Computed values

| crystal | symmetry | case | method | Cu–Se nearest-neighbour bond length for charge +2 [Å] | off-centre displacement of the Cu atom at charge +2 [Å] | Cu–Se nearest-neighbour bond length for charge -1 [Å] | off-centre displacement of the Cu atom at charge -1 [Å] | Cu–Se nearest-neighbour bond length for charge -2 [Å] | off-centre displacement of the Cu atom at charge -2 [Å] |
|---|---|---|---|---|---|---|---|---|---|
| As2Se3 (arsenic triselenide) | C2/m | Cu atom occupying an As lattice site (Cu_{As}), Wyckoff letter i, multiplicity 4, bonded to 6 Se, mean bond length 2.68 Å | r2SCAN+rVV10 | 2.34 | 0.96 | 2.37 | 0.52 | 2.36 | 0.75 |